Simulation summary

Task: estimate the r2SCAN result for a cubic HfSiO4(110) slab (F-43m) (11.7 Å film).
Answer: EA 4.48 eV

Task: estimate the PBE+D4 result for a rhombohedral GaAlAsBi(11-20) slab (R3m) (10.5 Å film).
Answer: EA 4.12 eV

Task: estimate the PBE+D3(BJ) result for a sheet of AsSbSTe2 (under +1.5% of biaxial strain in its plane) (remark: doubtful).
Answer: EA 5.31 eV

Q: What does LAK give for the (11-20) surface of Mg3P2 (P-3m1) (12.4 Å film)?
A: The EA is 2.91 eV.